{"formula": "Nb3Mo3CuAl", "sg": "Pmm2", "xc": "DFT-r2SCAN", "remark": "doubtful", "electrical resistivity at 300 K [μΩ·cm]": 126.2}
{"formula": "ZrSSe", "sg": "C2/m", "xc": "r2SCAN+rVV10", "volume [Å³ per atom]": 25.1}
{"formula": "InMnGaF6", "sg": "P312", "xc": "AM05", "volume [Å³ per atom]": 16.9}
{"formula": "Pt3RhCu2Al6", "sg": "I4mm", "case": "+2% biaxial strain in the (001) plane", "xc": "DFT-r2SCAN", "density of states within about 0.4 eV of the Fermi energy [states/eV per atom]": 0.339, "mean in-plane stress σ∥ (positive = tensile) [GPa]": 4.002}
{"formula": "ordered K1.5Rb0.5AgBi", "sg": "Pm", "xc": "r2SCAN+D3(BJ)-ATM", "static εr": 11.4}
{"formula": "Ca4Po3Te", "sg": "Pm-3m", "xc": "PET-MAD-S 1.6 (machine-learned potential)", "VRH shear modulus G [GPa]": 25.95, "Hill-averaged Young's modulus [GPa]": 63.62, "largest normal-mode wavenumber at the simulation cell's Brillouin-zone center [cm-1]": 152.2, "mixing energy relative to CaPo and CaTe in the Fm-3m structure [meV atom⁻¹]": 2.573, "VRH Poisson's ratio": 0.226, "longitudinal wave velocity of the polycrystalline aggregate [km s⁻¹]": 3.625}
{"formula": "In3Ga5P2As6", "sg": "R3m", "case": "+1.6% biaxial strain in the (0001) plane", "xc": "CAM-B3LYP", "calculated band gap [eV]": 2.81}
{"formula": "SrCu2Ge", "sg": "R-3m", "case": "on the lattice of SrCu2Sn", "xc": "N12", "density of states within about 0.2 eV of the Fermi energy [states/eV per atom]": 0.260, "mean magnitude of the group velocity on the Fermi surface [10⁵ m/s]": 6.939}
{"formula": "PbGeSi2O8", "sg": "Immm", "xc": "DFT-PBEsol", "compression modulus [GPa]": 225}
{"formula": "La4Al2O", "sg": "I4/mmm", "case": "on the lattice of La4Ga2O", "xc": "HSE03", "calculated band gap [eV]": 0.00}
{"formula": "LaY3Sc4Sb4", "sg": "I4mm", "xc": "DFT-PBEsol", "longitudinal wave velocity of the polycrystalline aggregate [km s⁻¹]": 4.722, "polycrystalline shear wave velocity [km s⁻¹]": 2.681, "elastic Debye temperature θD [K]": 301.5}
{"formula": "EuZn3In", "sg": "I4mm", "xc": "DFT-HSE06", "remark": "without LO-TO splitting", "highest phonon wavenumber at q = 0 (without LO–TO splitting) [cm-1]": 166}